Computed values

- In4SiO8 (C2/m, #12), at 12 GPa: r2SCAN computed band gap 2.03 eV
- Ni2Te (Cmcm, #63): HSE06 computed band gap 0.00 eV
- BiNi2SbAs2 (P2_1, #4): HSE06 computed band gap 0.00 eV
- tungstenite (tungsten disulfide) (P6_3/mmc, #194): HSE06+D3 computed band gap 1.68 eV [experiment: band gap 1.4 eV (bulk, indirect)]
- Sc3GeN (Pm-3m, #221): HSE06 computed band gap 0.00 eV
- AuNb8 (I4/mmm, #139), -2% biaxial strain in the (001) plane: HSE12s computed band gap 0.00 eV
- GaAlZn4O7 (P6_3/mmc, #194), -3% biaxial strain in the (0001) plane: HSE06 computed band gap 2.90 eV
- FeNa2Br4 (Cmmm, #65), spins up-up-down: HSE06 computed band gap 3.72 eV
- SnMg2S4 (I-42m, #121): evGW0@r²SCAN computed band gap 4.59 eV [experiment: SnMg2S4 (orthorhombic, Pnma): band gap 2.05 eV (approximate)]
- Pb4Ni3Pt2 (P3m1, #156), at 9 GPa: r2SCAN computed band gap 0.00 eV
- InGa2NAs2 (P3m1, #156): HSE06 computed band gap 0.00 eV
- α-cristobalite germanium dioxide (P4_12_12, #92), +2.4% biaxial strain in the (100) plane, other dimensions held: PBEsol computed band gap 3.38 eV [experiment: unstrained GeO2 (amorphous): optical gap 5.63 eV]
- Zn4HgSSe4 (I-4m2, #119): HSE06 computed band gap 1.77 eV
- Al3Ga2InAs6 (P3m1, #156), on the lattice of InGa2Al3P6: LDA computed band gap 0.68 eV
- SnCuAg2Te4 (Fmm2, #42): PBEsol computed band gap 0.00 eV
- Al3AuSc2 (P3m1, #156), on the lattice of Sc2AuGa3: PBEsol computed band gap 0.00 eV
- Al3Sc9O2 (P-3m1, #164): rMS-RPBEl computed band gap 0.00 eV
- TlCs2Cl5 (I4mm, #107), +1.5% uniaxial strain along [110], other dimensions held: r²SCAN0 computed band gap 4.51 eV
- ZnSeO4 (I41/a), -0.75% uniaxial strain along [100]: LDA computed band gap 2.11 eV
- ZnPdLa (Pnma, #62), -1% uniaxial strain along [001]: HSE06 computed band gap 0.00 eV
- C3H3N7S3 (P-1, #2), at 1.5 GPa: HISS computed band gap 1.84 eV
- NiPtGe2 (Pm, #6): PBEsol computed band gap 0.00 eV
- C6H3F3 (C2/c, #15), at 1 GPa: MN12-SX computed band gap 5.52 eV
- ZnMgC (P4_2/mmc, #131): r²SCAN0 computed band gap 1.93 eV
- InGeP (P3m1, #156), +0.75% biaxial strain in the (0001) plane: PBEsol computed band gap 0.00 eV
- Pt2TiS5Se (Cm, #8), +1.5% uniaxial strain along [100], other dimensions held: r²SCAN+D3(BJ) computed band gap 0.80 eV
- C4H5NO4S (P-1, #2): PBEsol+D3(BJ) computed band gap 3.56 eV
- ZrTaCSn (P3m1), P3m1 order with 17% unlike pairs: PBEsol computed band gap 0.00 eV
- Al2In3Sb3As2 (Cm, #8), +2% biaxial strain in the (001) plane: HSE06 computed band gap 0.72 eV
- InCo3Y3 (Cmcm, #63): HSE06 (remark: doubtful: it relaxed to a cell whose proportions differ from the given one's by over 8%) computed band gap 0.00 eV
- YGeTaO6 (P-31m, #162): DD-PBE0 computed band gap 5.00 eV
- C5FeO5 (C2/c, #15), at 3 GPa: DD-r²SCANH computed band gap 6.31 eV